[r²SCAN] Ge2C (I-4m2): a-axis lattice constant = 3.479 Å, c-axis length = 14.93 Å, volumetric mass density = 5.783 g/cm^3, average nearest-neighbor distance = 2.097 Å
[SevenNet-l3i5 (machine-learned potential)] Al4Sb3Se (No. 25): formation energy = -0.07 eV per atom